r2SCAN with HSE06 band edges gives Ar_i in ordered Hf0.5Zr0.5O2 (P-1) (an ordered alloy) (remark: the carriers may be the host's own; a lower state may be missing) a no-phonon line energy for electron trapping by the defect in charge state +2 of 3.55 eV.
HSE gives Mn_i in corundum-type gallium oxide (remark: a lower state may be missing; this method missed its lab check on levels) a zero-phonon line energy E_ZPL for capture of a hole by the defect with charge +2 of 2.69 eV, an E_rel (h⁺ capture at q = +2) of 1.63 eV, an average phonon energy for hole capture in charge state +2 of 64 meV, a lower bound on the Huang–Rhys factor S for hole capture in charge state +2 of 25.6, a classical activation barrier to radiationless hole capture at a centre of charge +2 of 0.17 eV and a PL peak position for radiative hole capture by the +2 charge state of 1.06 eV.
DD-RSH-CAM predicts that Pb_C in silicon carbodiimide nitride (Si2CN4) (Aea2) has a no-phonon line energy for electron trapping by the defect in charge state 0 of 3.78 eV, a relaxation energy for electron capture in charge state 0 of 1.05 eV, a mean phonon energy E_ph for capture of an electron by the 0 charge state of 76 meV, a classical electron capture barrier ΔE_b (initial charge 0) of 1.77 eV, a luminescence band maximum for radiative capture of an electron by the defect with charge 0 of 2.73 eV and an emission linewidth at 300 K for electron capture by the 0 charge state of 0.70 eV.
r2SCAN with HSE06 band edges gives Rh_Ga in ordered Ga0.75Al0.25P (P-43m) (an ordered alloy) (remark: a lower state may be missing) a no-phonon line energy for electron trapping by the defect in charge state +1 of 1.62 eV, a relaxation energy for electron capture in charge state +1 of 0.24 eV, a mean phonon energy E_ph for capture of an electron by the +1 charge state of 28 meV, a Huang–Rhys factor S (lower bound, electron capture, q = +1) of 8.6, a classical electron capture barrier ΔE_b (initial charge +1) of 1.97 eV and an emission linewidth at 300 K for electron capture by the +1 charge state of 0.27 eV.
DD-RSH-CAM predicts that interstitial Mn in HfSiO4 (I41/amd) (remark: a lower state may be missing; this method missed its lab check on levels) has a zero-phonon line energy E_ZPL for capture of a hole by the defect with charge +1 of 6.13 eV, an E_rel (h⁺ capture at q = +1) of 1.02 eV, an average phonon energy for hole capture in charge state +1 of 76 meV, a lower bound on the Huang–Rhys factor S for hole capture in charge state +1 of 13.5, a classical activation barrier to radiationless hole capture at a centre of charge +1 of 6.39 eV and a PL peak position for radiative hole capture by the +1 charge state of 5.11 eV.
r2SCAN+rVV10 with HSE06 band edges gives B_Te in ordered Mg0.75Cd0.25Te (P-43m) (an ordered alloy) a no-phonon line energy for electron trapping by the defect in charge state 0 of 1.42 eV, a relaxation energy for electron capture in charge state 0 of 0.36 eV, a mean phonon energy E_ph for capture of an electron by the 0 charge state of 27 meV, a Huang–Rhys factor S (lower bound, electron capture, q = 0) of 13.8, a classical electron capture barrier ΔE_b (initial charge 0) of 0.76 eV and an emission linewidth at 300 K for electron capture by the 0 charge state of 0.34 eV.
r2SCAN with HSE06 band edges gives Ni_Al in ordered In0.5Al0.5P (P-4m2) (remark: this method missed its lab check on levels) a no-phonon line energy for electron trapping by the defect in charge state 0 of 1.56 eV, a relaxation energy for electron capture in charge state 0 of 0.24 eV, a mean phonon energy E_ph for capture of an electron by the 0 charge state of 32 meV, a Huang–Rhys factor S (lower bound, electron capture, q = 0) of 7.4, a classical electron capture barrier ΔE_b (initial charge 0) of 1.86 eV and an emission linewidth at 300 K for electron capture by the 0 charge state of 0.28 eV.
HSE predicts that Rh_Pb in tetragonal lead titanate (P4mm) has a no-phonon line energy for electron trapping by the defect in charge state 0 of 1.69 eV, a relaxation energy for electron capture in charge state 0 of 0.60 eV, a mean phonon energy E_ph for capture of an electron by the 0 charge state of 56 meV, a Huang–Rhys factor S (lower bound, electron capture, q = 0) of 10.7, a classical electron capture barrier ΔE_b (initial charge 0) of 0.50 eV and a luminescence band maximum for radiative capture of an electron by the defect with charge 0 of 1.09 eV.
r2SCAN+rVV10 with HSE06 band edges predicts that Fe_i in cristobalite-like germanium diselenide (I-42d) (remark: a lower state may be missing) has a zero-phonon line energy E_ZPL for capture of a hole by the defect with charge -1 of 1.47 eV, an E_rel (h⁺ capture at q = -1) of 0.46 eV, an average phonon energy for hole capture in charge state -1 of 16 meV, a lower bound on the Huang–Rhys factor S for hole capture in charge state -1 of 29.0, a classical activation barrier to radiationless hole capture at a centre of charge -1 of 0.55 eV and a spectral width of the emission at T = 300 K (h⁺ capture, initial q = -1) of 0.37 eV.
HSE predicts that Ge_Se in ordered ZnSe0.25S0.75 (P-43m) (an ordered alloy) has a zero-phonon line energy E_ZPL for capture of a hole by the defect with charge -1 of 1.76 eV, an E_rel (h⁺ capture at q = -1) of 0.49 eV, an average phonon energy for hole capture in charge state -1 of 25 meV, a lower bound on the Huang–Rhys factor S for hole capture in charge state -1 of 19.6, a classical activation barrier to radiationless hole capture at a centre of charge -1 of 0.82 eV and a PL peak position for radiative hole capture by the -1 charge state of 1.27 eV.
DD-RSH-CAM predicts that As_i in 4H-silicon carbide (remark: a lower state may be missing; the guest may have taken a host atom's site; this method missed its lab check on levels) has a no-phonon line energy for electron trapping by the defect in charge state +2 of 2.10 eV, a relaxation energy for electron capture in charge state +2 of 0.43 eV, a mean phonon energy E_ph for capture of an electron by the +2 charge state of 118 meV, a Huang–Rhys factor S (lower bound, electron capture, q = +2) of 3.6, a classical electron capture barrier ΔE_b (initial charge +2) of 1.63 eV and a luminescence band maximum for radiative capture of an electron by the defect with charge +2 of 1.67 eV.
r2SCAN+rVV10 with HSE06 band edges gives Mn on Al's site in Al2SbAs (P-4m2) (an ordered alloy) (remark: this method missed its lab check on levels) a no-phonon line energy for electron trapping by the defect in charge state 0 of 0.75 eV, a relaxation energy for electron capture in charge state 0 of 0.16 eV, a mean phonon energy E_ph for capture of an electron by the 0 charge state of 35 meV, a Huang–Rhys factor S (lower bound, electron capture, q = 0) of 4.5, a classical electron capture barrier ΔE_b (initial charge 0) of 0.57 eV and an emission linewidth at 300 K for electron capture by the 0 charge state of 0.23 eV.
DD-RSH-CAM gives Si_O in ordered Mg0.5Zn0.5O (Pmc21) (an ordered alloy, on the 2a site with 2 Mg + 2 Zn neighbours at a mean 1.98 Å) a no-phonon line energy for electron trapping by the defect in charge state +5 of 2.96 eV, a relaxation energy for electron capture in charge state +5 of 0.44 eV, a luminescence band maximum for radiative capture of an electron by the defect with charge +5 of 2.52 eV and an emission linewidth at 300 K for electron capture by the +5 charge state of 0.40 eV.
r2SCAN with HSE06 band edges gives Ru_i in ordered Ga0.25Al0.75P (P-43m) (an ordered alloy) (remark: a lower state may be missing) a zero-phonon line energy E_ZPL for capture of a hole by the defect with charge 0 of 1.31 eV, an E_rel (h⁺ capture at q = 0) of 0.20 eV, an average phonon energy for hole capture in charge state 0 of 36 meV, a lower bound on the Huang–Rhys factor S for hole capture in charge state 0 of 5.6, a classical activation barrier to radiationless hole capture at a centre of charge 0 of 1.53 eV and a spectral width of the emission at T = 300 K (h⁺ capture, initial q = 0) of 0.26 eV.
DD-RSH-CAM predicts that Ce_B in boron nitride (BN) (F-43m) (remark: not converged with the cell's size; not checked against measurements) has a zero-phonon line energy E_ZPL for capture of a hole by the defect with charge 0 of 4.21 eV, an E_rel (h⁺ capture at q = 0) of 0.49 eV, an average phonon energy for hole capture in charge state 0 of 136 meV, a lower bound on the Huang–Rhys factor S for hole capture in charge state 0 of 3.6, a classical activation barrier to radiationless hole capture at a centre of charge 0 of 6.99 eV and a PL peak position for radiative hole capture by the 0 charge state of 3.71 eV.
HSE predicts that Mn_i in magnesium aluminate spinel (Fd-3m) (remark: a lower state may be missing; this method missed its lab check on levels) has a no-phonon line energy for electron trapping by the defect in charge state +3 of 5.22 eV, a relaxation energy for electron capture in charge state +3 of 1.93 eV, a mean phonon energy E_ph for capture of an electron by the +3 charge state of 76 meV, a classical electron capture barrier ΔE_b (initial charge +3) of 1.40 eV, a luminescence band maximum for radiative capture of an electron by the defect with charge +3 of 3.29 eV and an emission linewidth at 300 K for electron capture by the +3 charge state of 0.95 eV.
HSE gives interstitial Mn in tetragonal BaTiO3 (P4mm) (remark: the perfect host is probably unstable at 0 K; a lower state may be missing; this method missed its lab check on levels) a zero-phonon line energy E_ZPL for capture of a hole by the defect with charge +2 of 2.78 eV, an E_rel (h⁺ capture at q = +2) of 0.54 eV, an average phonon energy for hole capture in charge state +2 of 74 meV, a lower bound on the Huang–Rhys factor S for hole capture in charge state +2 of 7.3, a classical activation barrier to radiationless hole capture at a centre of charge +2 of 2.33 eV and a PL peak position for radiative hole capture by the +2 charge state of 2.24 eV.
DD-RSH-CAM gives Si_P in ordered In0.25Al0.75P (P-43m) (an ordered alloy) (remark: this method missed its lab check on levels) a no-phonon line energy for electron trapping by the defect in charge state 0 of 1.75 eV, a relaxation energy for electron capture in charge state 0 of 0.32 eV, a mean phonon energy E_ph for capture of an electron by the 0 charge state of 36 meV, a Huang–Rhys factor S (lower bound, electron capture, q = 0) of 8.7, a classical electron capture barrier ΔE_b (initial charge 0) of 1.64 eV and a luminescence band maximum for radiative capture of an electron by the defect with charge 0 of 1.44 eV.
HSE gives Ir_Al in ordered AlSb0.125As0.875 (F-43m) (an ordered alloy, on the 16e site with 3 As + 1 Sb neighbours at a mean 2.49 Å) a no-phonon line energy for electron trapping by the defect in charge state +1 of 1.05 eV, a relaxation energy for electron capture in charge state +1 of 0.21 eV, a mean phonon energy E_ph for capture of an electron by the +1 charge state of 26 meV, a Huang–Rhys factor S (lower bound, electron capture, q = +1) of 8.3, a classical electron capture barrier ΔE_b (initial charge +1) of 0.81 eV and a luminescence band maximum for radiative capture of an electron by the defect with charge +1 of 0.83 eV.
HSE gives Cr on Al's site in InAl3As4 (P-43m) (an ordered alloy) (remark: this method missed its lab check on levels) a no-phonon line energy for electron trapping by the defect in charge state 0 of 1.20 eV, a relaxation energy for electron capture in charge state 0 of 0.19 eV, a mean phonon energy E_ph for capture of an electron by the 0 charge state of 27 meV, a Huang–Rhys factor S (lower bound, electron capture, q = 0) of 6.9, a classical electron capture barrier ΔE_b (initial charge 0) of 1.38 eV and a luminescence band maximum for radiative capture of an electron by the defect with charge 0 of 1.01 eV.